DFT results

Within revPBE, a two-dimensional (2D) nanosheet of Se1 Te7 Ti2 Zr2 (remark: doubtful: it includes the strain energy of another functional's geometry) is found to have an E_mix (reference: ZrTiSe4 and ZrTiTe4 sheets of the same type) of 0.315 meV atom⁻¹.

The (001) surface plane of N5 Nb4 Ta1 (space group I4/m) (film 8.7 angstroms in thickness) was studied in DFT-PBEsol, where its surface energy γ equals 1.4 J/m².

Within DFT-r2SCAN, the (010) surface plane of C4 Hf1 Nb1 Ta2 (space group C2/m) (film 6.3 angstroms in thickness) is found to have an average nearest-neighbor distance of 2.111 Å, a film thickness (nucleus to nucleus) of 4.734 Å and a closest atom–atom distance of 2.040 Å.

In substituting for Rh in RhO2 (space group P42/mnm) (1 in 8) was studied in DFT-r2SCAN (remark: doubtful), where its ΔE_sub equals -0.6 eV.

Carbon on the phosphorus site in Ba1 Mn2 P2 (space group I4/mmm) (sublattice concentration 1/10) was studied in SevenNet-l3i5 (machine-learned potential), where its ΔE_sub equals 1.6 eV.

The neutral tellurium vacancy (site 1 of 3) in monoclinic Cr5Te8 (26-site supercell) was studied in DFT-PBEsol, where its mean density of states in a window of roughly ±0.4 eV centred on E_F equals 0.432 states/eV per atom, its degree of spin polarisation around E_F equals 63.19 %, its net spin magnetisation per cell equals 30.11 μB and its largest single-site spin moment (m_max) equals 3.097 μB.

Al1 Cd1 Si2 Sr1 (space group P3m1) was studied in PET-OMat-S (machine-learned potential) (remark: without LO-TO splitting), where its highest-frequency Γ mode without LO–TO splitting equals 300 cm^-1.

Nb1 O8 Ta1 Y2 (space group C2) was studied in optB86b-vdW (remark: doubtful: it includes the strain energy of another functional's geometry), where its excess enthalpy over a mechanical mixture of C2/c YTaO4 and C2/c YNbO4 equals 0.304 meV atom⁻¹.